Computed values

Q: What does HSE06 give for interstitial H near the interface of SiO2 on 4H-SiC(1-100) (5.6 Å into the amorphous SiO2 from interface 2, bonded to 1 O at charge +1, bonded to 1 O at charge -1) (remark: one site in one model; one charge is only metastable; includes a wider rearrangement of the stack; its rebonding leaves an atom further out short of a bond; involves a charge that breaks a bond of the interface's own; the H stays a proton, with its electrons on the stack's own atoms; not converged with the cell's size; its depth differs with its charge; this method missed its lab check)?
A: The thermodynamic charge-state transition energy (0/-1) measured from the valence band top of 4H-SiC is -0.34 eV, the depth of the 0/-1 charge transition level below the conduction band edge of 4H-SiC is 3.47 eV, the (0/-1) charge transition level above the a-SiO2 VBM is 2.01 eV and the trap depth below the conduction band of amorphous SiO2, 0/-1 transition is 5.46 eV.